Computed values

formula & space group & system & functional & remark & result & observed \\
\hline
Al2Ga3N3As2 & C2 & - & DFT-PBEsol & - & ΔE$_{f}$ -0.48 eV atom⁻¹ & - \\
Ta4Co7Ag & R-3m & neutral Ta vacancy (next to 3 Ag, 9 Co and 4 Ta), 36-atom cell & DFT-r2SCAN & doubtful: two programs disagree under PBEsol & total magnetic moment per cell 33.97 Bohr magnetons & - \\
Fe & P6/mmm & - & DFT-r2SCAN & - & net spin moment 2.61 μ_B/atom & Fe (Im-3m): saturation moment per atom 2.221 μB (extrapolated to 0 K) \\
Bi$_{2}$YbO$_{4}$I & P4/mmm & neutral I on the Bi site (I$_{Bi}$), 32-atom cell, chemical potentials of the pure elements & DFT-PBEsol & - & formation enthalpy 2.56 eV & - \\
CdAg$_{2}$SiSSe$_{3}$(010) & Cm & 12.2 Å thick film & MS0 & - & CBM depth below vacuum 4.40 eV & - \\
In$_{3}$CuAg$_{12}$ & P4/mmm & neutral missing Ag atom (v$_{Ag}$) (site 2 of 5), 32-atom cell, chemical potentials of the pure elements & DFT-PBEsol & - & formation enthalpy 0.76 eV & - \\
ZnCd$_{2}$Se$_{3}$(11-20) & P3m1 & 4.2 Å thick film & DFT-PBEsol & - & surface energy σ 0.28 J/m^2 & - \\
In$_{2}$Pt$_{2}$Sr & C2/m & - & DFT-PBEsol & - & average DOS within approximately ±0.2 eV of the Fermi level 0.421 states/eV per atom; G$_{Hill}$ 24.57 GPa; E$_{VRH}$ 66.58 GPa; ν$_{H}$ 0.355; polycrystalline longitudinal sound velocity 3.294 km s⁻¹; transverse sound velocity v$_{t}$ of the polycrystalline aggregate 1.563 km s⁻¹ & - \\